Computed values

| crystal | space group | case | method | remark | binding energy Eb (positive values indicate an attractive interaction) [eV] |
|---|---|---|---|---|---|
| Cu (copper) | Fm-3m | pair of substitutional aluminum (replacing copper) and interstitial boron atoms, separated by 2.15 Å, 4 host atoms adjacent to both, 5 Cu around B, 108-site supercell | r2SCAN | not checked against measurements; the lone B has another site of nearly the same energy | -0.278 |